Calculated properties

compound & system & functional & remark & result \\
\hline
amorphous In-Ga oxide (In:Ga = 2:1) & O atom (bonded to 4 In; 3.29 Å from the defect) at an O vacancy holding two H (charge +2; as one H on metal and a hydroxyl; the missing O was bonded to 4 In; nearest metals In at 2.1 Å, In at 2.2 Å, In at 2.3 Å, In at 2.6 Å and In at 3.6 Å) & HSE06 on r2SCAN geometries & such values missed their lab check; a learned potential made the glass & ¹⁷O C_Q -2.37 MHz \\
amorphous oxide of In and Ga in the atomic ratio 3:1 & O atom (bonded to 2 In and 1 Ga; 3.65 Å from the defect) at an O vacancy holding one H (charge +1; as H on metal; the missing O was bonded to 3 In and 1 Ga; nearest metals Ga at 1.7 Å, In at 2.2 Å, In at 2.5 Å, Ga at 3.3 Å and In at 3.4 Å) & r²SCAN & such values missed their lab check; a learned potential made the glass & ¹⁷O C_Q 4.59 MHz; EFG tensor asymmetry 0.47 \\
amorphous InGaZnO4 & O atom (bonded to 3 In; 2.87 Å from the defect) at an O vacancy holding two H (charge 0; as two H on metals; the missing O was bonded to 2 In and 1 Ga; nearest metals In at 2.0 Å, Ga at 2.0 Å, In at 2.9 Å, Ga at 3.6 Å and Ga at 3.9 Å) & r²SCAN & such values missed their lab check; a learned potential made the glass; includes a lasting rearrangement of the glass; the sign means little, as η is near 1 & ¹⁷O C_Q -4.71 MHz; EFG tensor asymmetry 0.92 \\
amorphous In-Ga-Zn-O (In:Ga:Zn = 3:2:1) & O atom (bonded to 4 In; 3.25 Å from the defect) at an O vacancy holding one H (charge -1; as H on metal; the missing O was bonded to 2 In, 1 Ga and 1 Zn; nearest metals Ga at 2.1 Å, In at 2.1 Å, Zn at 2.4 Å, In at 2.5 Å and In at 3.6 Å) & HSE06 on r2SCAN geometries & such values missed their lab check; a learned potential made the glass; metals trap two of the electrons, and in HSE06 such forms are almost never as stable as charge +1; includes a lasting rearrangement of the glass & ¹⁷O C_Q 2.44 MHz \\
amorphous oxide of In and Zn in the atomic ratio 5:1 & O atom (neighbours In at 2.09 Å (which has 6 O), In at 2.11 Å (6 O), In at 2.19 Å (5 O); 3.45 Å from the defect) at an O vacancy (charge 0; the missing O was bonded to 4 In; nearest metals In at 2.1 Å, In at 2.2 Å, In at 2.6 Å, In at 2.7 Å and Zn at 3.3 Å) & HSE06 on r2SCAN geometries & such values missed their lab check; a learned potential made the glass; the structure isn't a minimum in HSE06 & ¹⁷O C_Q 5.46 MHz; EFG tensor asymmetry 0.69 \\
amorphous In-Ga-Zn-O (In:Ga:Zn = 3:1:1) & O atom (bonded to 1 In, 1 Ga and 2 Zn; 3.44 Å from the defect) at an O vacancy (charge 0; the missing O was bonded to 2 In and 1 Zn; nearest metals In at 1.3 Å, In at 2.2 Å, Zn at 2.8 Å, Ga at 3.2 Å and In at 3.5 Å) & HSE06 on r2SCAN geometries & such values missed their lab check; a learned potential made the glass; includes a lasting rearrangement of the glass; the sign means little, as η is near 1 & ¹⁷O C_Q 2.27 MHz \\
amorphous In-Ga-Zn-O (In:Ga:Zn = 2:1:2) & O atom (bonded to 4 In; 3.16 Å from the defect) at interstitial H (charge +1; as a hydroxyl; nearest metals Ga at 2.3 Å, Ga at 2.5 Å, Zn at 2.7 Å, Ga at 3.3 Å and In at 3.3 Å) & LAK on r2SCAN geometries & such values missed their lab check; a learned potential made the glass; includes a lasting rearrangement of the glass & ¹⁷O C_Q -1.09 MHz \\
amorphous In-Ga-Zn-O (In:Ga:Zn = 1:3:6) & O atom (bonded to 1 Ga and 3 Zn at 1.88 to 2.19 Å), defect-free, melt-quenched sample 3 & r2SCAN with semicore states & such values missed their lab check; a learned potential made the glass & ¹⁷O C_Q 2.52 MHz \\
amorphous oxide of Ga and Zn in the atomic ratio 2:1 & O atom (bonded to 3 Ga; 2.55 Å from the defect) at an O vacancy holding two H (charge 0; as two H on metals; the missing O was bonded to 3 Ga; nearest metals Ga at 1.6 Å, Ga at 2.2 Å, Ga at 3.1 Å, Zn at 3.2 Å and Ga at 3.3 Å) & r²SCAN & such values missed their lab check; a learned potential made the glass & ¹⁷O C_Q 5.02 MHz; EFG tensor asymmetry 0.52 \\
amorphous oxide of In and Zn in the atomic ratio 1:2 & O atom (bonded to 1 In and 3 Zn; 2.81 Å from the defect) at an O vacancy holding one H (charge +1; as H on metal; the missing O was bonded to 2 In and 2 Zn; nearest metals Zn at 2.0 Å, Zn at 2.1 Å, In at 2.1 Å, In at 2.4 Å and Zn at 3.4 Å) & HSE06 on r2SCAN geometries & such values missed their lab check; a learned potential made the glass & ¹⁷O C_Q -2.56 MHz \\
amorphous oxide of Ga and Zn in the atomic ratio 1:2 & O atom (bonded to 1 Ga and 2 Zn; 2.77 Å from the defect) at interstitial H (charge -1; as H on metal; nearest metals Zn at 1.6 Å, Zn at 1.7 Å, Zn at 2.9 Å, Ga at 3.0 Å and Zn at 3.2 Å) & r²SCAN & such values missed their lab check; a learned potential made the glass; usually not the lowest form at this charge & ¹⁷O C_Q -2.54 MHz; EFG tensor asymmetry 0.82 \\
amorphous In-Ga-Zn-O (In:Ga:Zn = 5:1:6) & O atom (bonded to 2 In and 2 Zn; 3.05 Å from the defect) at an O vacancy (charge 0; the missing O was bonded to 2 In and 1 Ga; nearest metals Ga at 1.5 Å, In at 1.8 Å, Zn at 3.2 Å, In at 3.3 Å and Zn at 3.4 Å) & LAK on r2SCAN geometries & such values missed their lab check; a learned potential made the glass; includes a lasting rearrangement of the glass & ¹⁷O C_Q 1.84 MHz \\
amorphous In-Ga-Zn-O (In:Ga:Zn = 1:1:2) & O atom (bonded to 2 In and 1 Zn; to 2 In and 2 Zn without the defect; 3.03 Å from the defect) at interstitial H (charge -1; as a hydroxyl; nearest metals In at 2.5 Å, In at 2.6 Å, In at 2.8 Å, Zn at 2.8 Å and Ga at 3.0 Å) & r²SCAN & such values missed their lab check; a learned potential made the glass; metals trap two of the electrons, and in HSE06 such forms are almost never as stable as charge +1; includes a lasting rearrangement of the glass; the sign means little, as η is near 1 & ¹⁷O C_Q -2.05 MHz; EFG tensor asymmetry 0.94 \\
amorphous In-Ga-Zn oxide (In:Ga:Zn = 2:2:1) & O atom (neighbours Ga at 1.93 Å (which has 6 O), In at 2.14 Å (6 O), In at 2.17 Å (5 O), In at 2.27 Å (6 O); 2.45 Å from the defect) at interstitial H (charge -1; as H on metal; nearest metals Zn at 1.9 Å, In at 1.9 Å, In at 2.1 Å, In at 3.2 Å and In at 3.3 Å) & r²SCAN & such values missed their lab check; a learned potential made the glass; usually not the lowest form at this charge & ¹⁷O C_Q 1.39 MHz; EFG tensor asymmetry 0.46 \\
amorphous In-Ga-Zn-O (In:Ga:Zn = 1:2:1) & O atom (bonded to 2 Ga and 1 Zn; 3.17 Å from the defect) at interstitial H (charge -1; as H on metal; nearest metals Zn at 1.6 Å, Ga at 1.8 Å, In at 3.1 Å, Ga at 3.2 Å and Ga at 3.2 Å) & HSE06 on r2SCAN geometries & such values missed their lab check; a learned potential made the glass; usually not the lowest form at this charge & ¹⁷O C_Q 4.02 MHz \\
amorphous In-Ga-Zn oxide (In:Ga:Zn = 3:1:2) & O atom (bonded to 3 In; 3.11 Å from the defect) at interstitial H (charge -1; as a hydroxyl; nearest metals In at 2.6 Å, In at 2.7 Å, In at 3.0 Å, In at 3.0 Å and In at 3.1 Å) & r²SCAN & such values missed their lab check; a learned potential made the glass; the structure isn't a minimum in HSE06; it may ionize in a larger cell; metals trap two of the electrons, and in HSE06 such forms are almost never as stable as charge +1; includes a lasting rearrangement of the glass & ¹⁷O C_Q -5.77 MHz; EFG tensor asymmetry 0.87 \\
amorphous In-Zn oxide (In:Zn = 1:3) & O atom (bonded to 1 In and 2 Zn; 3.11 Å from the defect) at an O vacancy (charge +2; the missing O was bonded to 1 In and 3 Zn; nearest metals Zn at 2.0 Å, Zn at 2.3 Å, In at 2.6 Å, Zn at 2.7 Å and Zn at 3.3 Å) & LAK on r2SCAN geometries & such values missed their lab check; a learned potential made the glass; the sign means little, as η is near 1 & ¹⁷O C_Q 2.59 MHz \\
amorphous In-Ga-Zn-O (In:Ga:Zn = 5:1:3) & O atom (bonded to 3 In and 1 Zn at 1.95 to 2.24 Å), defect-free, melt-quenched sample 3 & HSE06 on r2SCAN geometries & such values missed their lab check; a learned potential made the glass & ¹⁷O C_Q 3.88 MHz \\
amorphous In-Ga-Zn oxide (In:Ga:Zn = 1:3:2) & O atom (bonded to 2 Ga and 1 Zn; 3.84 Å from the defect) at an O vacancy holding two H (charge 0; as two H on metals; the missing O was bonded to 2 In and 1 Ga; nearest metals In at 1.8 Å, Ga at 1.8 Å, In at 2.3 Å, Ga at 3.1 Å and Ga at 3.2 Å) & r²SCAN & such values missed their lab check; a learned potential made the glass & ¹⁷O C_Q 5.36 MHz; EFG tensor asymmetry 0.49 \\
amorphous In-Zn oxide (In:Zn = 2:1) & O atom (bonded to 4 In; to 3 In without the defect; 3.36 Å from the defect) at interstitial H (charge -1; as a hydroxyl; nearest metals In at 2.5 Å, Zn at 2.6 Å, In at 2.7 Å, In at 2.9 Å and In at 2.9 Å) & HSE06 on r2SCAN geometries & such values missed their lab check; a learned potential made the glass; it may ionize in a larger cell; metals trap two of the electrons, and in HSE06 such forms are almost never as stable as charge +1; includes a lasting rearrangement of the glass & ¹⁷O C_Q -3.21 MHz \\
amorphous In-Ga-Zn-O (In:Ga:Zn = 4:2:3) & O atom (bonded to 2 In and 1 Zn; 3.25 Å from the defect) at interstitial H (charge -1; as a hydroxyl; nearest metals Zn at 2.4 Å, Zn at 2.4 Å, Ga at 2.5 Å, Zn at 2.6 Å and Ga at 2.8 Å) & HSE06 on r2SCAN geometries & such values missed their lab check; a learned potential made the glass; it may ionize in a larger cell; metals trap two of the electrons, and in HSE06 such forms are almost never as stable as charge +1 & ¹⁷O C_Q 4.13 MHz \\
amorphous Ga2O3 & O atom (bonded to 3 Ga at 1.83 to 1.99 Å) (the higher in coupling of 2 such), defect-free, quenched sample 4 & r2SCAN with semicore states & such values missed their lab check; a learned potential made the glass & ¹⁷O C_Q 6.64 MHz \\
amorphous In-Ga-Zn-O (In:Ga:Zn = 2:1:1) & O atom (bonded to 2 In and 2 Zn; 3.22 Å from the defect) at interstitial H (charge -1; as H on metal; nearest metals In at 1.8 Å, In at 2.3 Å, Zn at 2.4 Å, Zn at 3.0 Å and Zn at 3.1 Å) & r²SCAN & such values missed their lab check; a learned potential made the glass; usually not the lowest form at this charge; the sign means little, as η is near 1 & ¹⁷O C_Q -1.67 MHz; EFG tensor asymmetry 0.92 \\
amorphous In-Ga-Zn oxide (In:Ga:Zn = 2:3:1) & O atom (bonded to 1 In and 2 Ga; 2.38 Å from the defect) at interstitial H (charge -1; as H on metal; nearest metals In at 1.8 Å, Ga at 1.8 Å, Zn at 2.8 Å, Ga at 3.0 Å and In at 3.1 Å) & r²SCAN & such values missed their lab check; a learned potential made the glass; usually not the lowest form at this charge & ¹⁷O C_Q 5.95 MHz; EFG tensor asymmetry 0.64 \\
amorphous In2O3 & O atom (bonded to 4 In; 2.66 Å from the defect) at interstitial H (charge -1; as H on metal; nearest metals In at 1.9 Å, In at 2.0 Å, In at 2.9 Å, In at 3.0 Å and In at 3.2 Å) & HSE06 on r2SCAN geometries & such values missed their lab check; a learned potential made the glass; usually not the lowest form at this charge; the sign means little, as η is near 1 & ¹⁷O C_Q 1.97 MHz \\
amorphous Ga-Zn oxide (Ga:Zn = 1:5) & O atom (bonded to 1 Ga and 2 Zn; 2.93 Å from the defect) at an O vacancy (charge +2; the missing O was bonded to 1 Ga and 3 Zn; nearest metals Zn at 2.1 Å, Zn at 2.2 Å, Zn at 2.3 Å, Ga at 2.4 Å and Zn at 3.5 Å) & r²SCAN & such values missed their lab check; a learned potential made the glass; includes a lasting rearrangement of the glass & ¹⁷O C_Q 4.97 MHz; EFG tensor asymmetry 0.73 \\
amorphous In-Ga-Zn-O (In:Ga:Zn = 4:1:1) & O atom (bonded to 3 In at 2.07 to 2.16 Å), defect-free, melt-quenched sample 1 & r²SCAN & such values missed their lab check; a learned potential made the glass & ¹⁷O C_Q 2.43 MHz; EFG tensor asymmetry 0.59 \\